Calculated properties

Task: estimate the HSE06 result for the (110) surface of LaSc2Ni [P4/mmm] (11.4 Å film) (remark: doubtful: it includes the strain energy of another functional's geometry).
Answer: E_surf 1.0 J m-2

Task: estimate the PBEsol result for Hf₂MnCo₃ [R3̄m, rhombohedral].
Answer: lattice parameter along the a axis 4.884 angstrom, lattice parameter c 11.53 angstrom, theoretical density 12.31 g/cc, average nearest-neighbor distance ⟨d_NN⟩ 2.514 angstrom and average nearest-neighbor distance around Co (CN = 6) 2.423 angstrom

Task: estimate the HSE06 result for germanium on the arsenic site in Al₂PAs [P6̄m2, hexagonal] (1 of 9 replaced).
Answer: electronic DOS in a window of about ±0.4 eV centered on the Fermi energy 0.148 states/eV per atom

Task: estimate the r2SCAN result for a (001) thin film of Ge₃Te₄ (with a thickness of about 12 Å).
Answer: electronic DOS in a window of about ±0.2 eV centered on the Fermi energy 0.332 states/eV per atom

Task: estimate the PBEsol result for neutral antimony on the gallium site (site 6 of 7) in Ga₇AlAsSb₇ [R3m, rhombohedral] (48-atom supercell) (remark: doubtful).
Answer: total spin magnetic moment of the cell 0.329 μ_B and maximum spin magnetic moment on a single atom 0.043 μ_B

Task: estimate the PBEsol result for a neutral sodium vacancy defect (site 1 of 2) in Na₂MnSnSe₄ [P4̄, tetragonal] (32-atom supercell).
Answer: total spin magnetic moment of the cell 1 μ_B and maximum spin magnetic moment on a single atom 4.145 μ_B

Task: estimate the N12 result for RbTl₂F₇ [Cmmm, orthorhombic].
Answer: average ε_∞ 2.700 and polarization-averaged long-wavelength refractive index 1.643

Q: What does r2SCAN give for a (110) thin film of MnPt₂Al (with a thickness of about 12 Å) (remark: not the ground state)?
A: The workfunction is 4.7 eV.

Task: estimate the r2SCAN result for ZrCuAl [P6̄2m, hexagonal].
Answer: electronic DOS in a window of about ±0.2 eV centered on the Fermi energy 0.369 states/eV per atom

Task: estimate the HSE06 result for the (100) face of Zr₂Nb [P4/nmm, tetragonal] (8.3-Å-thick slab) (remark: doubtful: it includes the strain energy of another functional's geometry).
Answer: E_surf 1.8 J m-2

Q: What does HSE06 give for oxygen on the fluorine site in RbCl₂F [Cm, monoclinic] (1 of 9 replaced)?
A: The theoretical energy of the lowest unoccupied state relative to the highest occupied state is 2.046 eV, the total spin magnetic moment of the cell is 1 μ_B and the maximum spin magnetic moment on a single atom is 0.386 μ_B.

Task: estimate the r²SCAN+SOC result for Ge substituting for Al (11-fold site) in δ-Pd2Al3 [P-3m1] (1 in 27) (remark: doubtful: it includes the strain energy of another functional's geometry).
Answer: substitutional energy 1.0 eV